First-principles data

Calculations on a neutral Mg vacancy defect (VMg) in tetragonal AlGa₆Mg (P4/mmm, no. 123) (simulation box of 32 atoms) with HSE06 hybrid DFT yield a density of states within about 0.4 eV of the Fermi level of 0.326 states/eV per atom.
With PET-OMat-S (machine-learned potential), we obtain for hexagonal AlNiZr (P-62m, no. 189) an energy of formation of -0.65 eV per atom.
With r2SCAN meta-GGA, we obtain for a neutral P interstitial (Pᵢ) in rhombohedral Al₈As₇P (R3, no. 146) (simulation box of 64 atoms) a net spin moment of the cell of 1 μB and a largest spin moment on one atom of 0.226 μB.
With r2SCAN meta-GGA, we obtain for the monoclinic Au₄Cu₅Zn (010) surface (C2/m, no. 12) (d_slab = 5.8 Å) a work function of 4.75 eV.
Calculations on a neutral Bi vacancy defect (VBi) in rhombohedral BiLaO₃ (R-3, no. 148) (simulation box of 30 atoms) with HSE12 yield a calculated gap between filled and empty levels of 1.488 eV, a net spin moment of the cell of 1 μB and a largest spin moment on one atom of 0.175 μB.
With rev-vdW-DF2, we obtain for Si at the Ga position (SiGa) (site 2 of 3) in orthorhombic Au₃Ba₂Ga₄Ge (C222, no. 21) (substituted fraction x = 1/12) (remark: doubtful: it includes the strain energy of another functional's geometry) a substitution energy of 0.33 eV.
With GFN1-xTB (tight binding), we obtain for monoclinic NbS₄Ti (P2/m, no. 10) (remark: doubtful: it relaxed to a cell whose proportions differ from the given one's by over 8%) a density of states within about 0.4 eV of the Fermi level of 1.125 states/eV per atom and an energy of mixing from TiS2 and NbS2 in the P-3m1 structure of 18.37 meV/atom.
Calculations on a neutral P vacancy defect (VP) in orthorhombic FrNa₂P (Pmmn, no. 59) (simulation box of 32 atoms) with HSE06 hybrid DFT yield a calculated widest gap near the Fermi level of 0.619 eV and a calculated gap between filled and empty levels of 0.000 eV.
Calculations on a neutral Ge vacancy defect (VGe) (site 3 of 6) in monoclinic CGe₁₁ (C2, no. 5) (simulation box of 24 atoms) with r2SCAN meta-GGA yield a mean outward shift of the defect site's first shell of neighbours of -0.163 Å and a largest shift of a host atom of 1.252 Å.
With HSE06 hybrid DFT, we obtain for a neutral Cd vacancy defect (VCd) (site 3 of 3) in monoclinic Cd₃Se₂Te₂Zn (Pm, no. 6) (simulation box of 32 atoms) (remark: doubtful: a hybrid seldom loses a moment, so this one has probably kept a false state from its start) a calculated widest gap near the Fermi level of 1.238 eV, a net spin moment of the cell of 0.000 μB and a largest spin moment on one atom of 0.000 μB.
With r2SCAN+D3(BJ), we obtain for S at the O position (SO) (next to 4 La) in pyrochlore Ir₂La₂O₇ (substituted fraction x = 1/28) (remark: doubtful: the cell isn't fully relaxed) a density of states within about 0.4 eV of the Fermi level of 0.410 states/eV per atom.
Calculations on a neutral Ti vacancy defect (VTi) (site 4 of 4) in trigonal Ge₆HfTi₉ (P312, no. 149) (simulation box of 32 atoms) with r2SCAN+SOC yield a density of states within about 0.4 eV of the Fermi level of 0.697 states/eV per atom.